Computed values

With B2GP-PLYP-D3(BJ)//ωB97X-D3(BJ), we obtain for gaseous MoBr(CO)3⁺ (triplet, cation of: bromotricarbonylmolybdenum) (remark: the singlet is spin-contaminated, so the true gap is probably about twice this) a triplet-to-singlet electronic energy change of 0.20 eV. Calculations on a Ga atom (neighbours O at 1.78, 1.84 and 1.85 Å; H at 1.67 Å; nearest metal Ga at 2.76 Å; 1.67 Å from the defect) at an O vacancy holding one H (charge +1; as H on metal; the missing O was bonded to 3 Ga; nearest metals Ga at 1.7 Å, Ga at 2.0 Å, Ga at 2.7 Å, Zn at 3.2 Å and Zn at 3.2 Å) in amorphous Ga-Zn-O with Ga:Zn = 1:1 with r²SCAN ΔSCF (remark: not checked against measurements; a learned potential made the glass; without the cell's charged background, about 0.2 eV higher per unit of positive charge) yield a Ga 2p core-level binding energy shift relative to the Ga average in the defect-free film of 0.50 eV. With HSE06, we obtain for wurtzite-type GaN with calcium substituted on 8.33% and hafnium on 8.33% of the cation sites (fully relaxed Ga₄₀Ca₄Hf₄N₄₈ supercell, one special quasi-random structure) (remark: this method missed its lab check) a calculated E_gap (counting any defect levels) of 2.91 eV. With RPBE on r²SCAN geometries, we obtain for tungsten diffusing by the vacancy mechanism in nickel monoaluminide (space group Pm3̄m, No. 221) (substitutional on the Ni site, paired with V_Ni) (remark: not checked against measurements; an upper bound; activation energies built on it missed their lab check) a migration energy for three-dimensional diffusion of 2.54 eV and an energy of the highest solute–vacancy exchange transition state above the lowest-energy solute–vacancy pair of 2.58 eV. Calculations on a single gas-phase pair of neutral Cr and Cs atoms (lowest state found, referenced to the free atoms) with scalar-relativistic CCSD(T) (remark: not checked against measurements) yield an energy relative to the separated atoms at R = 0.4 Å of 3937.2 eV, an energy relative to the separated atoms at R = 0.45 Å of 2841.3 eV, an energy relative to the separated atoms at R = 0.5 Å of 2053.3 eV, an energy relative to the separated atoms at R = 0.6 Å of 1112.8 eV, an energy relative to the separated atoms at R = 0.7 Å of 655.2 eV and an energy relative to the separated atoms at R = 0.8 Å of 412.9 eV. With optB88-vdW//rev-vdW-DF2, we obtain for the reaction chain-C6* → CCCCC* + C* on Si-terminated C54-TiSi2(111) (chain-C6: a chain of bare carbon atoms) (remark: not checked against measurements; the surface itself rearranges) a reaction energy with each species adsorbed separately of -0.34 eV. With r2SCAN, we obtain for an O atom (bonded to 1 In, 1 Ga and 1 Zn; 2.72 Å from the defect) at an O vacancy (charge +2; the missing O was bonded to 1 In and 2 Ga; nearest metals In at 2.5 Å, Ga at 2.6 Å, Ga at 2.8 Å, Zn at 3.3 Å and Zn at 3.3 Å) in amorphous InGaZnO₄ with a low mass density of 4.75 g cm⁻³ (remark: not checked against measurements; a learned potential made the glass; without the cell's charged background, about 0.2 eV higher per unit of positive charge; with the core hole its sign may differ) an initial-state O 1s core-level binding energy shift relative to the O average in the defect-free film of 0.52 eV and an O 1s BE shift (initial state only, same atom, defective minus pristine) of 0.32 eV. With LDA, we obtain for Gd/Nb co-substituted Pca2₁ ZrO₂ (Gd on 12.5% of cation sites, Nb on 12.5% of cation sites) (stress-free, one Zr₂₄Gd₄Nb₄O₆₄ SQS, monodomain, 1 = long axis, 3 = polarization direction with fluorite as the nonpolar reference) (remark: not checked against measurements) a d33,f (clamped film, along c) of -6.68 pm/V. With r²SCAN with half a core hole, we obtain for an O atom (neighbours Zn at 2.07 Å (which has 4 O), In at 2.14 Å (6 O), In at 2.18 Å (6 O), In at 2.18 Å (6 O)) in amorphous In-Zn-O with In:Zn = 1:3 (sample 4, generated by quenching, no defect introduced, smeared by 1 eV, energy axis anchored to the peak position measured for ZnO) (remark: not checked against measurements; a learned potential made the glass) an O K-edge absorption cross section at the 1st of 3 peaks of 1.30 Mb, a σ_peak (O K-edge, 2nd of 3 peaks) of 0.97 Mb and a maximum cross-section of the 3rd of 3 peaks in the O K-edge absorption spectrum of 0.88 Mb. Calculations on the gas-phase reaction e + HfF₂(NH₂) → NH₂⁺ + HfF₂ + 2e with B2GP-PLYP-D3(BJ)//ωB97X-D3(BJ) (remark: not checked against measurements; the spin-orbit correction may lower a closed shell slightly too much) yield a thermodynamic threshold energy at 0 K of 15.50 eV. Calculations on interstitial Cl in a non-crystalline In-Ga-Zn mixed oxide (In:Ga:Zn = 2:1:1 by moles of metal) (EF − E_CBM = 0, Δμ = 0 with respect to ½Cl₂) with HISS (remark: a learned potential made the glass; not checked against measurements) yield a standard deviation of the site-dependent formation energy for the charge state q = -1 of 0.68 eV. Calculations on the aqueous complexation reaction [Co(H₂O)₆]³⁺ + HO₂⁻ = [Co(HO₂)(H₂O)₅]²⁺ + H₂O (ligand, in any protonation state: peroxide) with ωB97M-V/SMD//B3LYP-D4 with 12 explicit outer waters (remark: this method missed its lab check; the method's mean absolute error on like measurements is 1.8 log units; a ligand is largely a radical, so the oxidation state is only formal) yield a base-10 logarithm of the binding constant K at 25 °C of 17.9 and a ΔG° of reaction at 25 °C of -102.0 kJ mol⁻¹. With r²SCAN+rVV10, we obtain for a C atom (bonded to 3 H and Al; one of 2 alike) of intact adsorbed AlMe2F on α-cristobalite SiO2(101) with 4.9 single silanols per nm² (coverage 0.61 per nm²) a shortest C-H bond distance of 1.09 angstrom, a max. C-H bond distance of 1.10 angstrom, a d(C–Al) of 1.95 angstrom and a height relative to the topmost heavy atom of the surface before adsorption of 1.5 angstrom. Calculations on the gas-phase dissociative electron attachment e⁻ + Si(vinyl)3 → Si(vinyl)2⁻ + C2H3 with CCSD(T)//ωB97X-D3(BJ) (remark: not checked against measurements) yield a thermodynamic threshold energy at 0 K of 1.97 eV. Calculations on wurtzite-type GaN with calcium substituted on 8.33% and silicon on 8.33% of the cation sites ((0001) film, +2% epitaxial strain, one Ga₄₀Ca₄Si₄N₄₈ SQS supercell) with r²SCAN+rVV10 yield a Ga effective coordination number of 3.9, an average bond length lav of Ga of 1.961 angstrom, a Ca effective coordination number of 4.0, an average bond length lav of Ca of 2.254 angstrom, a Si effective coordination number of 3.9 and an average bond length lav of Si of 1.802 angstrom. Calculations on an O vacancy in amorphous In-Zn oxide (In:Zn = 2:1) (mean over sites, Fermi level at the conduction band minimum, against ½O2) with HSE06 (remark: a learned potential made the glass; not checked against measurements; some of its traps are shallow in r2SCAN, and may ionise in a larger cell) yield a formation energy at charge 0 of 3.09 eV. With HSE06 on r²SCAN geometries, we obtain for a Zn atom (bonded to 4 O; 3.88 Å from the defect) at interstitial H (charge +1; as a hydroxyl; nearest metals Zn at 2.4 Å, Zn at 2.5 Å, Zn at 2.7 Å, Ga at 2.9 Å and In at 2.9 Å) in amorphous In-Ga-Zn-O (In:Ga:Zn = 1:3:6) (remark: such values missed their lab check; a learned potential made the glass) a QCC C_Q for Zn-67 of 17.6 MHz. Calculations on platinum at the silicon position in β-trisilicon tetranitride (net magnetization 0 μB (q = 0), 1 μB (q = -1)) with DD-r²SCAN + one-dimensional multiphonon theory with HSE06 coupling (remark: a lower electronic state was found; other routes probably dominate; depends on where the coupling is taken; such values missed their lab check badly, and real capture can be far faster) yield a σp(T = 300 K) for direct multiphonon capture of a hole at a defect of charge -1 of 9.5e-20 cm². With r²SCAN+rVV10, we obtain for a loss peak (mostly the N-H stretch of weakly hydrogen-bonded NH bonded to three Al) in the infrared difference spectrum (after less before, reacting groups only, field normal to the surface, 20 cm-1 line width) of the step N-H* + HfCl4 → N-HfCl3* + HCl on AlN(101̄0) with 1 ML NH₂ atop surface Al and 1 ML H atop surface N (one per site) (supercell cross-section 0.9 nm²) (remark: not checked against measurements; noisy force constants; the product may have lower forms) a magnitude of the negative IR difference peak per cell, as the intensity of one line of equal height of 33 km/mol. With HSE06-D3(BJ)//r²SCAN+rVV10, we obtain for the reaction Hf(HCOO)* + F* + HCOOH(g) → Hf(HCOO)2* + HF(g) at a top Hf atom (originally bonded to 6 F) on HfF₄ (amorphous) (1.39 nm^2 surface supercell) (remark: not checked against measurements; one site of one small amorphous model) a reaction energy of the ligand uptake step of -0.02 eV. With transition-state theory on PBE0-D3(BJ) with Lindemann falloff, we obtain for the gas-phase reaction Al(C2H5)2(dmap) → Al(CH3N(CH3)CHCH(CH3)O)(C2H5) + C2H6 (dmap: 1-dimethylamino-2-propoxide) (remark: the same calculation in ωB97M-V missed its lab check on main-group rates) a log10 k (s⁻¹) at 300 °C in 100 Pa N₂ of -8.7. Calculations on a free-standing 1.27 nm thick (100) film of CoAl (space group Pm-3m) (9 atomic layers, both faces Al-terminated, 300 K, current along [011]) with PBEsol (remark: not checked against measurements) yield a G_ball/W of 9.91 G₀/nm, a specific ballistic conductance Gb/A of 0.604 ×10¹⁵ S/m², a ballistic conductance per area normalized to the bulk value of 1.39, a fraction of bulk conductivity at the same constant scattering time of 1.26 and a G↑/(G↑ + G↓) in the ballistic limit (↑ = majority spin) of 72 %. With rev-vdW-DF2, we obtain for CH₃ adsorbed on the nitrogen-terminated (101̄1) face of epsilon-phase TaN (remark: this method missed its lab check on binding energies) a harmonic ΔG_ads at 200 °C, 10 Pa of -1.57 eV, a harmonic ΔG_ads at 300 °C, 10 Pa of -1.34 eV and a harmonic ΔG_ads at 400 °C, 10 Pa of -1.11 eV. Calculations on the reaction SiHF3* → SiHF2* + F* on Ru(0001) with harmonic transition-state theory on r²SCAN+rVV10//rev-vdW-DF2 (remark: the same calculation in rev-vdW-DF2 missed its lab check on barriers; the path may rise further; it probably has a faster way to split; only an estimate, as no saddle converged) yield a base-10 logarithm of the forward reaction rate constant in s⁻¹ at 200 °C of 6.0, a base-10 logarithm of the forward reaction rate constant in s⁻¹ at 300 °C of 7.1, a base-10 logarithm of the forward reaction rate constant in s⁻¹ at 400 °C of 7.8, a log10 of the backward rate constant in site⁻¹ s⁻¹ at 300 °C and unit coverages of -0.6 and a log10 of the reactive sticking coefficient at 300 °C of -5.4.